[SevenNet-0 (machine-learned potential)] S3Sr2Y [P-3m1]: volume = 25.3 Å³ per atom
[r²SCAN+SOC] HfN4TiZr2(110) surface [P4mm], 6.7 Å thin film: calculated band gap = 0.00 eV
[HSE06] Ag5Au3(100) surface [I-4m2], 4.1 Å thin film: density of states within about 0.2 eV of the Fermi level = 0.247 states/eV per atom
[PBEsol] Co2Fe3Pt [P-3m1]: volume = 11.9 Å³ per atom
[HSEsol] In4P3As [I212121], Ge substituting for As, 1 in 4: calculated gap between filled and empty levels = 0.000 eV, largest spin moment on one atom = 0.235 μB
[r²SCAN+D3(BJ)+SOC] AlBaSnZn2(100) surface [I4mm], 9.2 Å thin film: surface energy = 0.94 J/m²
[MACE-MPA-0 (machine-learned potential)] CuGaInTe4 [P222]: volume = 32.1 Å³ per atom
[optB88-vdW] Co2Sn3(0001) surface [P63/mmc], 18.9 Å thin film: work function = 4.18 eV
[HSE06] CdIn4MgO8 [C2/m], Ti-for-In substitution (Ti_In) (6-fold site), 1 out of 8 (remark: doubtful: it includes the strain energy of another functional's geometry): substitution energy = -3.45 eV
[PET-OMAD-S (machine-learned potential)] AgPd4(001) surface [Immm], 13.8 Å thin film: surface energy = 1.90 J/m²
[PBEsol] MoP [P3m1], Nb-for-Mo substitution (Nb_Mo), 1 out of 18: substitution energy = -0.56 eV
[HSE06] YTl2BiS4 [P2/m], neutral Bi-on-Tl antisite (site 1 of 2), 32-atom cell: calculated widest gap near the Fermi level = 0.815 eV, calculated gap between filled and empty levels = 0.000 eV
[r2SCAN] Fe2Ga3 [P-3m1], (0001) surface, 4.9 Å film: work function = 4.77 eV
[r2SCAN] InGa5P2As4 [Cm], neutral Ga-on-As antisite (site 2 of 4), 36-atom cell: mean outward shift of the defect site's first shell of neighbours = -0.027 Å, largest shift of a host atom = 0.261 Å
[r²SCAN+SOC] AuCuIn(001) surface [I4/mmm], 6.8 Å thin film: work function = 4.29 eV
[LDA] C15 Co2Ti [Fd-3m], Cu-for-Ti substitution (Cu_Ti), 1 out of 8: density of states within about 0.4 eV of the Fermi level = 1.407 states/eV per atom
[r2SCAN] BaHfSe3 [Cmcm]: hole mass (harmonic mean over directions) = 0.739 m_e
[r2SCAN] Ag3Cd2Pd4 [Immm]: density of states within about 0.4 eV of the Fermi level = 0.354 states/eV per atom, energy of mixing from Pd4Ag5 and Pd4Cd5 in the I4/mmm structure = -32.45 meV/atom
[r2SCAN] Ir2La5Zn5(100) surface [C2/m], 11.5 Å thin film: surface energy = 0.95 J/m²
[PBEsol] CFeGe2MnSc2 [Cm] (remark: without LO-TO splitting): highest zone-center phonon = 887 cm⁻¹
[r2SCAN] CdCs2Pb [Cmcm]: hole mass (harmonic mean over directions) = 0.757 m_e
[vdW-DF3-opt2] ZnAl4As4Se [R3m], (11-20) surface, 8.0 Å film: electron affinity = 4.26 eV
[BEEF-vdW] Ga2MnO4 [Fd-3m] (remark: not the ground state): volume = 11.3 Å³ per atom
[PBEsol+SOC] Co2Ge2Tm [I4/mmm]: density of states within about 0.2 eV of the Fermi level = 2.160 states/eV per atom, largest spin moment on one atom = 1.201 μB, largest orbital moment on one atom, in size = 2.207 μB
[HSE06] AsPRh(110) surface [P21/c], 8.0 Å thin film: work function = 4.71 eV
[HSE06+D3(BJ)] 1T-NbTe2 [P-3m1], Pb substituting for Nb, 25% Pb: density of states within about 0.4 eV of the Fermi level = 0.349 states/eV per atom
[OFR2] Fe5MnNi6 [P4/mmm]: density of states within about 0.4 eV of the Fermi level = 0.736 states/eV per atom, spin polarisation near the Fermi level = -42.67 %, largest spin moment on one atom = 3.441 μB
[PBEsol] FeO6Sr2Ta [Fm-3m], neutral H interstitial (H_i), 30-atom host supercell (remark: not the ground state; doubtful: the moment doesn't fit the electron count, so bands are partly filled on this k-mesh): density of states within about 0.4 eV of the Fermi level = 0.201 states/eV per atom, spin polarisation near the Fermi level = -24.26 %, net spin moment of the cell = 13.84 μB, largest spin moment on one atom = 3.840 μB
[r2SCAN] A15 Nb3Pt [Pm-3n], Zn substituting for Pt, 1 in 8: density of states within about 0.4 eV of the Fermi level = 0.960 states/eV per atom
[r2SCAN] AlMnPtTi [F-43m]: lattice constant a = 6.014 Å, density = 9.918 g/cm³, mean distance to the nearest neighbour = 2.604 Å, shortest distance between two atoms = 2.604 Å
[r2SCAN] NbPtSi [Pnma], Co-for-Pt substitution (Co_Pt), with 25% cobalt: lattice constant a = 6.415 Å, lattice constant b = 3.759 Å, lattice constant c = 7.304 Å, mean distance from the doped site to its 4 nearest neighbours = 2.341 Å, change in volume per atom = -3.369 %
[r²SCAN+SOC] Ca2Pd(10-10) surface [P-62m], 13.6 Å thin film: calculated band gap = 0.00 eV